Simulation summary

compound, space group, method, density of states N(E) averaged over approximately E_F ± 0.2 eV [states/eV per atom]
ZrNb3N4, I4/mmm, HSEsol, 0.389